Simulation summary

Calculations on CaPtPb$_{2}$O$_{6}$ (calcium platinum lead oxide) (Cmmm) (pressurized to 7.5 GPa) with r²SCAN (remark: without LO-TO splitting) yield a top optical phonon of 664 cm⁻¹.